First-principles data

compound; symmetry; method; real part of the relative permittivity at 633 nm; imaginary part of the dielectric function at 633 nm
LaNi6Ga4; P-6m2; r2SCAN; -6.0; 19